Computed values

Calculations on RbPuSnI6 in P312 with r2SCAN+rVV10 yield a magnetic polarization J of 0.14 T.

With r²SCAN, we obtain for CoPd4 in I4/mmm a magnetic polarization J of 0.52 T and a spin polarization ratio at the Fermi level of -58 %.

Calculations on ScNpZrO6 in P42nm with r²SCAN yield a magnetic polarization J of 0.20 T.

With r2SCAN+U, we obtain for CsCr(AsO4)2 in C2/m a magnetic polarization J of 0.061 T.